First-principles data

compound; system; method; remark; log10 of the rate constant of crossing the barrier in s⁻¹ (100 °C); log10 of the rate constant of crossing the barrier in s⁻¹ (200 °C); log10 of the rate constant of crossing the barrier in s⁻¹ (300 °C); log10 of the rate constant of crossing the barrier in s⁻¹ (400 °C)
amorphous SiO2 with 4.1 OH groups per square nanometer; "reaction O-H* + O-TiBr3* → (O)2TiBr2* + HBr (later ligand exchange; following O-H* + TiBr4 → O-TiBr3* + HBr; the grafted Ti is bonded to one O and one OH of the surface), 1.45 nm² surface cell"; transition-state theory on HSE06-D3(BJ)//r²SCAN+rVV10; "r2SCAN+rVV10 missed its lab check on barriers; one patch of a glass that a learned potential made"; 4.3; 5.9; 7.0; 7.7